Simulation summary

YScGaN3 (Imm2) (+1.5% biaxial strain in the (001) plane) was studied in PBEsol, where its cell volume per atom equals 12.1 Å³/atom.